Simulation summary

LaCr<sub>2</sub>BO<sub>6</sub> (R32, rhombohedral) by DFT-LDA => maximum atom-resolved spin moment 2.698 Bohr magnetons
hcp nickel (P6<sub>3</sub>/mmc, hexagonal) by GGA-PBEsol => calculated density 9.353 g cm⁻³, mean distance to the closest neighbouring atom 2.449 Å, a-axis length 2.449 Å, c-axis length 4.014 Å, shortest Ni–X distance (X any atom) 2.449 Å; vs measured: a = 2.495, c = 4.048 Å (hcp, 298 K); Ni (α): density 8.9 g/cm³ (293 K)